Calculated properties

According to MACE-MPA-0 (machine-learned potential), LaTaO4 in Cmc21 has an energy of formation of -3.43 eV per atom.
At the PET-OMat-S (machine-learned potential) level, YNi4In in No. 216 shows an energy of formation of -0.39 eV per atom.
According to PET-OMat-S (machine-learned potential), Ti2Ta2NbWCo2 in No. 115 (superlattice, 1/1 stacking) has an energy of formation of -0.10 eV per atom.
At the PET-MAD-S 1.6 (machine-learned potential) level, Sr4CaCdN2Bi2 in No. 123 (superlattice, 2/2 stacking) shows an energy of formation of -0.95 eV per atom.